First-principles data

formula	symmetry	case	method	remark	result
orthorhombic CsPbBr<sub>3</sub>	-	+2.4% axial strain in the [100] direction	DFT-r2SCAN	-	longest distance from Pb to its first shell of neighbours 3.238 Å; mean transverse strain -0.746 %
cotunnite (PbCl<sub>2</sub>)	-	-	DFT-r2SCAN	-	longest distance from Pb to its first shell of neighbours 3.124 Å
Pb<sub>2</sub>Cd<sub>2</sub>S<sub>3</sub>Te	Pm	+1.5% axial strain in the [010] direction	DFT-r2SCAN	-	longest distance from Pb to its first shell of neighbours 3.101 Å; mean transverse strain -0.459 %
BaPbLu<sub>4</sub>O<sub>8</sub>	Amm2	(001) biaxial strain, ε = +3%	DFT-r2SCAN	-	longest distance from Pb to its first shell of neighbours 2.388 Å; strain normal to the (001) plane -2.445 %
PbO<sub>2</sub>	C2/m	6 GPa	DFT-r2SCAN	-	longest distance from Pb to its first shell of neighbours 2.294 Å; change in volume -13.94 %
PbO	Imm2	(001) biaxial strain, ε = +1.6%	DFT-r2SCAN	doubtful: two programs disagree under PBEsol	longest distance from Pb to its first shell of neighbours 2.715 Å
CaPb<sub>2</sub>SnTe<sub>4</sub>	P2/m	-1.2% axial strain in the [001] direction	DFT-HSE06	-	longest distance from Pb to its first shell of neighbours 3.259 Å; mean transverse strain 0.379 %
Pb<sub>3</sub>SnS<sub>2</sub>Se<sub>2</sub>	Cmmm	-	DFT-r2SCAN	-	longest distance from Pb to its first shell of neighbours 3.058 Å